{"formula": "Se6Sn2TaTl3", "sg": "#12", "xc": "r2SCAN+rVV10", "Tl 6s electron count per atom (filled states)": 1.9, "normalized first moment of the occupied Tl 6s projected density of states about the VBM [eV]": -5.51, "Tl 6p electron count per atom (filled states)": 1.0, "Sn 5s electron count per atom (filled states)": 1.8, "normalized first moment of the occupied Sn 5s projected density of states about the VBM [eV]": -6.19, "Sn 5p electron count per atom (filled states)": 1.7}